Calculations on a shorted capacitor of polar (Pca21) Hf0.5Zr0.5O2 (001) between Ti-ended TiN(111) electrodes (8 cation planes thick, ordered alloy, rock-salt TiN strained to fit the film, abrupt single-domain model, polarization counted from cubic fluorite, with 1/2 H added for each outermost cation at its top interface, polarized away from the top interface) with RPBE on r2SCAN+rVV10 geometries (remark: not checked against measurements; the film became distorted at an interface; the reference film became distorted at an interface; includes any change in the interface's reconstruction) yield an energy change from the stoichiometric interface, relative to H₂ at 0 K, uncorrected of -0.36 eV per H added.